crystal; symmetry; method; result
orthorhombic Fe4ScSi2; Pnnm; r2SCAN; "scandium 3d occupation number per atom 2.0; barycentre of the filled part of the Sc 3d band referenced to the Fermi energy -2.17 eV; iron 3d occupation number per atom 6.8; barycentre of the filled part of the Fe 3d band referenced to the Fermi energy -2.49 eV; silicon 3p occupation number per atom 3.3; barycentre of the filled part of the Si 3p band referenced to the Fermi energy -3.72 eV"
Sc3CoRh2; P4/mmm; r2SCAN; "bare conduction-electron plasma energy Ep 3.98 eV; smallest principal Drude plasma energy ħω_p 3.82 eV; lowest plasmon energy 11.60 eV; LSPR quality factor −ε′/ε″ (λ = 633 nm) 0.22; solar absorptance of an opaque sample 44 %; light transmittance τv of a 10 nm layer 38 %"
NASICON CuTi2P3O12; -; r2SCAN; "shear modulus G 52.3 GPa; Young's modulus (Y) 138 GPa; transverse contraction ratio 0.32; ρ_calc 3.33 g/cc; bulk modulus 127 GPa; Ranganathan–Ostoja-Starzewski anisotropy index 0.60"
tetragonal PH4I; P4/nmm; r²SCAN+rVV10 shifted to the HSE06 gap; "refractive index in the long-wavelength limit 2.03; electronic contribution to the dielectric constant 4.14; index of refraction n for 589 nm light 2.11; long-wavelength birefringence 0.034; double refraction for 589 nm light 0.038; Abbe coefficient 20"
rhombohedral NiPtB2O6; R-3; r²SCAN+U shifted to the HSE06 gap; "ordinary index no at 589 nm (E ⊥ c) 2.28; real part of the refractive index for E ∥ c at 589 nm 2.10"
orthorhombic Au13Pd3; Amm2; r2SCAN; "plasma frequency ωp 6.71 eV; rms Fermi velocity ⟨v_F²⟩^(1/2) 9.96 ×10⁵ m/s; ρ·λ 11.5 ×10⁻¹⁶ Ω m²; minimum plasma frequency 6.47 eV; plasma frequency along the direction where it is highest 6.98 eV; ρ × λ (best axis) 10.9 ×10⁻¹⁶ Ω m²"
SnZr2C MAX phase; P6_3/mmc; r2SCAN; "zirconium 4d occupation number per atom 3.0; barycentre of the filled part of the Zr 4d band referenced to the Fermi energy -2.83 eV; tin 5s occupation number per atom 1.4; barycentre of the filled part of the Sn 5s band referenced to the Fermi energy -7.66 eV; tin 5p occupation number per atom 2.8; barycentre of the filled part of the Sn 5p band referenced to the Fermi energy -2.99 eV"
monoclinic MoK2Br4Cl2; C2/m; r²SCAN+U+rVV10; "principal component of the electric field gradient at the potassium site -0.54 ×10²¹ V/m²; quadrupole asymmetry parameter for potassium 0.15; magnitude of the K quadrupole coupling constant 0.782 MHz; highest nuclear quadrupole resonance frequency of potassium 0.392 MHz; principal component of the electric field gradient at the molybdenum site -13.1 ×10²¹ V/m²; quadrupole asymmetry parameter for molybdenum 0.56"
tetragonal SnGa7; I4/mmm; r2SCAN; ρλ product along the least favorable axis 7.58 ×10⁻¹⁶ Ω m²
monoclinic Ga7Pd4Mg3; C2/m; r2SCAN; "spectral width of the indefinite-permittivity range 0.00 eV; avg. Im ε_inter for λ from 800 to 2500 nm 35"
orthorhombic GaInLa; Imma; r2SCAN; "ε2^inter(3 eV) 14; ε2^inter(5 eV) 8.9"
tetragonal Zn2PdCo; P4/mmm; r²SCAN + SOC; "orbital moment μL of Co for spins parallel to the c axis 0.059 μB; orbital moment per Co atom (M ∥ a) 0.068 μB"